Calculated properties

AlAsBGa2Sb3 (space group Pm, monoclinic) was studied in r2SCAN meta-GGA, where its mean separation ⟨d⟩ between boron and its 4 closest neighbors equals 2.321 Å and its mean separation ⟨d⟩ between gallium and its 4 closest neighbors equals 2.603 Å.